DFT results

Calculations on stishovite (silica) (ε_[110] = -3.6%, uniaxial) with DFT (PBEsol) yield a hole effective mass (harmonic mean over directions) of 1.153 m0, a total energy per atom referenced to zero strain of 20.78 meV atom⁻¹ and an axial stress under uniaxial loading (tensile positive) of -24.00 GPa.
Calculations on rhombohedral AlGaN2 (No. 160) with DFT (PBE) yield a hole effective mass (harmonic mean over directions) of 0.507 m0.
With WC, we obtain for cubic thallium chloride (No. 225) a hole effective mass (harmonic mean over directions) of 0.413 m0. When TlCl (CsCl structure, Pm-3m) is measured, the hole mass is 0.98 m_e (along perpendicular, polaron mass, X point).
With r2SCAN meta-GGA, we obtain for trigonal GeSi3 (No. 156) ((0001)-plane biaxial strain: -1.6%) a hole effective mass (harmonic mean over directions) of 0.224 m0, a total energy per atom referenced to zero strain of 8.042 meV atom⁻¹ and an avg. in-plane stress (+ = tension) of -3.931 GPa.
With WC, we obtain for zincblende boron nitride (under biaxial strain of +1% in the (111) plane, other dimensions fixed) a hole effective mass (harmonic mean over directions) of 0.525 m0.
Calculations on hexagonal lanthanum oxysulfide with DFT-LDA yield a hole effective mass (harmonic mean over directions) of 1.350 m0.
Calculations on HfSiC2 (R3m) (+2.4% biaxial strain in the (0001) plane, other dimensions held) with DFT (PBEsol) (remark: doubtful) yield a hole effective mass (harmonic mean over directions) of 1.114 m0.
Calculations on rhombohedral octalithium stannate (No. 148) with DFT (PBE) (remark: doubtful) yield a hole effective mass (harmonic mean over directions) of 1.950 m0.
With PBEsol+D3, we obtain for KH (Fm-3m) a hole effective mass (harmonic mean over directions) of 1.047 m0.
With AM05, we obtain for zinc selenide (P = 0.5 GPa) a hole effective mass (harmonic mean over directions) of 0.232 m0. Experiment gives ZnSe (zincblende, F-43m) at ambient pressure a hole mass of 0.6 m_e (300 K).
Calculations on rhombohedral magnesium germanium nitride (No. 166) with r2SCAN meta-GGA yield a hole effective mass (harmonic mean over directions) of 0.699 m0.
With DFT (PBEsol), we obtain for cadmium telluride ((110)-plane biaxial strain: -1%) a hole effective mass (harmonic mean over directions) of 0.138 m0, a Hill shear modulus of 13.90 GPa, a Young's modulus (Voigt–Reuss–Hill average) of 37.72 GPa, a total energy per atom referenced to zero strain of 1.452 meV atom⁻¹ and an avg. in-plane stress (+ = tension) of -0.656 GPa. In the lab, unstrained CdTe (F-43m) shows a hole mass of 0.63 m_e and a shear modulus of 14.2 GPa. In the lab, unstrained CdTe (zincblende, F-43m) shows a Young's modulus of 37 GPa.
With DFT (PBEsol), we obtain for orthorhombic OsAs2 (No. 58) (in the unit cell of FeAs2) (remark: doubtful) a hole effective mass (harmonic mean over directions) of 0.924 m0.
Calculations on orthorhombic Mg2K2SbP (No. 74) with rev-vdW-DF2 (remark: doubtful) yield a hole effective mass (harmonic mean over directions) of 0.637 m0.
With DFT (PBEsol), we obtain for CsAu (Pm-3m) (+2.4% biaxial strain in the (110) plane) a hole effective mass (harmonic mean over directions) of 0.153 m0, a Hill shear modulus of 7.55 GPa, a Young's modulus (Voigt–Reuss–Hill average) of 18.92 GPa, a total energy per atom referenced to zero strain of 3.322 meV atom⁻¹ and an avg. in-plane stress (+ = tension) of 0.594 GPa.
Calculations on rhombohedral germanium carbide (No. 166) (ε_[0001] = +2.4%, uniaxial) with PBE+D3 yield a hole effective mass (harmonic mean over directions) of 0.307 m0.